Al [Fm-3m], Mn-Mn pair (Mn on Al's site), 108-site supercell, 2.86 Å apart, on lattice sites 2.82 Å apart, sharing 4 host neighbours, parallel moments by PBEsol on rescaled r²SCAN geometries (remark: the same calculation in r2SCAN missed its lab check on indium's pairs in Cu and Ag; may not be converged with the k-mesh) => binding energy of the complex (positive if association is favoured) -0.007 eV
rock-salt TaC [Fm-3m], Au on Ta's site next to a vacancy of Ta, in the lowest form on its migration path by DFT-r2SCAN (remark: a rival form or path lies close; not checked against measurements) => relaxation volume ΔV_rel 5.7 Å^3
reaction Cu(acac)* → Cu(CH3C(O)CHC(CH2)O)* + H* on Al/Cu-terminated η2-CuAl(001) (axes b < c < a), acac: acetylacetonate by harmonic transition-state theory on r²SCAN+rVV10//rev-vdW-DF2 (remark: the same calculation in rev-vdW-DF2 missed its lab check on barriers) => log₁₀ of the forward rate constant k_f (s⁻¹) at 200 °C 3.4, log₁₀ of the forward rate constant k_f (s⁻¹) at 300 °C 5.1, log₁₀ of the forward rate constant k_f (s⁻¹) at 400 °C 6.3, log10(k_rev/s⁻¹) at 300 °C, per site at unit coverages 1.2
monoclinic HfO₂, defect pair of a nitrogen substitutional on oxygen and a scandium substitutional on hafnium, charge -1, spin 1/2, on the O site with 4 Hf at a mean 2.20 Å, about C1 symmetry, nucleus: O with 2 Hf at 2.04 to 2.10 Å and 1 Sc at 2.07 Å, 2.63 Å from the atom with the most spin, mean of 2 alike by DFT-HSE06 (remark: this charge is never the stable one) => oxygen-17 hyperfine interaction tensor eigenvalue closest to zero -7.80 MHz, principal component of A(¹⁷O) with the second-largest magnitude -7.95 MHz, largest-magnitude principal value of the ¹⁷O hyperfine tensor -26.7 MHz, core spin-polarisation contribution to A_iso(¹⁷O) 4.92 MHz
neutral aqueous hydrolysis of SiH₂(GeH₃)–GeH₃ (a cluster mimicking SiGe) at the Si–Ge bond, no extra explicit waters, [etchant] = 1 mol/L, direct path with no adduct formed by r²SCAN-D4/SMD//B3LYP-D4 (remark: this method missed its lab check; ωB97M-V's barriers for Ge and SiGe are far above those from measured etch rates) => largest free energy barrier at 25 °C measured from the reactants or any preceding minimum 160.3 kJ mol⁻¹, log10 of the Eyring rate constant per bond (s⁻¹) in pure water at 25 °C -15.3
ordinary-density a-SiO₂ constructed with a bond-switching algorithm, reaction Si-O + HBr → Si-Br + H-O of one molecule with one Si-O bond, one representative site, d(Si–O) = 1.6 Å, ∠Si–O–Si = 147°, attacked Si bound to 4 O, leaving O to 2 Si by PBE0-D3(BJ) on r²SCAN+rVV10 geometries (remark: the glass is a bond-switching model; the attacked bond doesn't fully break) => calculated band gap E_g of the simulation cell (Γ point, product) 6.23 eV
bare (001)-oriented monoclinic ZrO₂ surface, ordered monolayer of C6H6O (R-OH → RO* + H*, R = phenyl, H* on a surface anion), 3.73 molecules per square nanometre, with 1 in the computational cell by rev-vdW-DF2 (remark: this kind of calculation missed its lab check; such tilts were far too large) => θ_tilt of the chains (vs surface normal) 5 deg
clean (100) surface of germanium with p(2×2) ordering of buckled dimers, intact adsorbed SiHMe3, adsorbate coverage of 0.78 per nm² by r²SCAN on r²SCAN+rVV10 geometries => ΔE_vac (adsorbate-covered minus adsorbate-free surface) -0.75 eV
ordered Hf₀.₅Zr₀.₅O₂ [No. 7], defect pair of a lanthanum substitutional on hafnium and an yttrium substitutional on zirconium, polar orthorhombic phase, Hf and Zr in alternate (001) planes, charge -1, spin 1/2, about C1 symmetry, nucleus: Hf with 7 O at 2.02 to 2.22 Å, 2.2 Å from the atom with the most spin by r²SCAN on HSE06 geometries (remark: this charge is never the stable one; the defect's images may have set the spin's place) => N↑ − N↓ in the atom's Voronoi cell -0.016 electrons
tetragonal ZrSiO₄ [No. 141], defect pair of a fluorine substitutional on oxygen and a lanthanum substitutional on zirconium, charge state 0 by DFT-r2SCAN => O Bader charge (mean of 2 atoms, 3.4 Å from defect centre) -1.50 e, O Bader charge (mean of 3 atoms, 3.5 Å from defect centre) -1.49 e
a-InZnO (In:Zn = 5:1), O atom (neighbours In at 2.06 Å (which has 5 O), In at 2.16 Å (5 O), In at 2.32 Å (6 O); 2.36 Å from the defect) at an O vacancy (charge +2; the missing O was bonded to 4 In; nearest metals In at 2.1 Å, In at 2.2 Å, In at 2.4 Å, In at 2.8 Å and In at 3.6 Å) by r²SCAN with half a core hole (remark: such values missed their lab check; a learned potential made the glass) => shift in the O K-edge absorption threshold with respect to the same atom without the defect -1.14 eV, E_centroid(with defect) − E_centroid(without defect) for the same atom's O K-edge absorption 0.37 eV
amorphous In-Ga-Zn oxide (In:Ga:Zn = 1:4:1), Zn atom (bonded to 4 O; 2.25 Å from the defect) at an O vacancy holding two H (charge 0; as two H on metals; the missing O was bonded to 1 In, 1 Ga and 1 Zn; nearest metals Zn at 2.1 Å, Ga at 2.2 Å, In at 2.6 Å, Ga at 2.8 Å and Zn at 3.1 Å) by LAK on r²SCAN geometries (remark: such values missed their lab check; a learned potential made the glass) => QCC C_Q for Zn-67 14.1 MHz
β-Si3N4 [P63/m], B on Si's site next to C on N's site, on the N site with 3 Si neighbours at a mean 1.73 Å, net spin 1 μB at charge +1 and 0 μB at charge 0 by r²SCAN + one-dimensional multiphonon theory with HSE06 coupling (remark: from an extrapolated curve; such values missed their lab check badly, and real capture can be far faster) => σ_p(T = 300 K) for direct multiphonon capture of a hole at a defect of charge 0 4.9e-21 cm²
gaseous GaMe(OtBu), name: (tert-butoxo)(methyl)gallium by G0W0@ωB97X-D3(BJ)//ωB97X-D3(BJ) (remark: not checked against measurements) => IE of occupied level 7, numbered from the top with degenerate levels merged 13.1 eV, IE of occupied level 8, numbered from the top with degenerate levels merged 13.5 eV, IE of occupied level 9, numbered from the top with degenerate levels merged 14.1 eV, IE of occupied level 10, numbered from the top with degenerate levels merged 15.3 eV, IE of occupied level 11, numbered from the top with degenerate levels merged 15.8 eV, IE of occupied level 12, numbered from the top with degenerate levels merged 18.2 eV
SiF₂N(CH₃)₂* → N(CH₃)₂* + SiF₂* on the Si-terminated HfSi(210) surface (b < c < a) by harmonic transition-state theory on RPBE//rev-vdW-DF2 => log₁₀ of the forward rate constant k_f (s⁻¹) at 200 °C 8.1, log₁₀ of the forward rate constant k_f (s⁻¹) at 300 °C 9.2, log₁₀ of the forward rate constant k_f (s⁻¹) at 400 °C 9.9, log10(k_rev/s⁻¹) at 300 °C, per site at unit coverages 10.6
one rhodium atom incorporated on the niobium sublattice of NbSi₂ at 1.2 Å below the silicon-terminated (101̄2) face by RPBE on rescaled rev-vdW-DF2 geometries (remark: the same calculation in rev-vdW-DF2 missed its lab check on pure metals) => ΔE_sub (Rh from Rh(s), Nb to Nb(s)) -0.09 eV, ΔE_seg (this site minus the equivalent site at 4.1 Å depth) -0.90 eV
wurtzite-phase Al₀.₆₇Sc₀.₃₃N (0001) layer between two grounded Ti-terminated TiN (111) contacts, 8 cation planes thick, ordered alloy with zigzag chains of the rarer cation, rock-salt TiN strained to fit the film, single domain, with In in place of all the outermost cations at its top interface, polarized toward the top interface, planes counted from the interface that the polarization points away from by r²SCAN+rVV10 (remark: not checked against measurements; the electrode is strained by up to 5.6%; an interface reacted) => polar cation–anion off-centring along the film normal in cation layer 7 0.55 Å, polar cation–anion off-centring along the film normal in cation layer 8 -1.68 Å
Si₀.₅Ge₀.₅ grown pseudomorphically on Si(001), Si atom (bonded to 2 Si at 2.37 to 2.48 Å and 1 Ge at 2.40 Å; 2.0 Å from the defect's centre; 6.3 Å into the Si0.5Ge0.5 from the interface) at a Si vacancy (charge -1; spin moment 1 μB; 7.7 Å into the Si0.5Ge0.5 from the interface) in a stack by DFT-HSE06 (remark: one small model of the interface) => ground-state Si partial charge from intrinsic atomic orbitals 0.05 e
gas-phase oxidative addition of CH₄ to IrCl₃ to form IrH(CH₃)Cl₃ by ωB97X-D3(BJ) (remark: a species has a lower, rearranged form) => reaction entropy change ΔS at 298 K and a pressure of 1 bar -145.8 J/(mol K), change in zero-point energy on reaction 1.3 kJ mol⁻¹
oxygen vacancy with incorporated fluorine near the interface between amorphous ZrO₂ and the amorphous Al₂O₃ beneath it, 0.1 Å deep in a-Al₂O₃, measured from interface 1 by DFT-HSE06 (remark: one site in one model; the glass itself may hold the carrier; involves a charge at which the stack's own anions bond to each other; this method missed its lab check) => Fermi level above the amorphous ZrO₂ VBM at which charge states +3 and +2 have equal formation energy 0.22 eV
the reactant complex of the gas-phase protolysis TiBr4 + CH3CH2OH → Ti(CH3CH2O)Br3 + HBr, singlet by PW6B95-D3(BJ)//ωB97X-D3(BJ) (remark: not checked against measurements) => relative enthalpy at 298 K (vs. separated reactants) -48.4 kJ mol⁻¹
otherwise H-covered Si(110), band of the antisymmetric Si-H stretch of SiH3 bonded to Si (one mode per cell) at the reacting site after the step Si2H6(g) → Si2H5* + H* (at two bonded surface atoms (bare Si and bare Ge)), 1.3 nm² cell by rev-vdW-DF2 (remark: not checked against measurements; the product may have lower forms) => infrared band strength per cell for out-of-plane polarisation 1.6 km/mol
amorphous In-Ga-Zn oxide (In:Ga:Zn = 1:3:2), O atom (neighbours Zn at 1.92 Å (which has 4 O), Zn at 2.03 Å (4 O), In at 2.05 Å (4 O)), defect-free, quenched sample 7, 1 eV broadening, energy scale calibrated to ZnO's measured peak by r²SCAN with a full core hole (remark: not checked against measurements; a learned potential made the glass) => O K-edge XANES peak height (absolute cross section, peak 1 of 3) 0.96 Mb, peak absorption cross section at the oxygen K edge (2nd peak out of 3) 0.90 Mb, photoabsorption cross-section σ at the 3rd of 3 O K-edge peaks 0.37 Mb
tetragonal Ti₂N [No. 136], vacancy-mediated migration of rhodium, substituting for Ti, as a complex with a vacant Ti site by optB86b-vdW on r²SCAN geometries (remark: not checked against measurements; activation energies built on it missed their lab check) => E_m (3D) 2.21 eV, highest saddle-point energy for solute jumps, relative to the most stable solute–vacancy pair 2.03 eV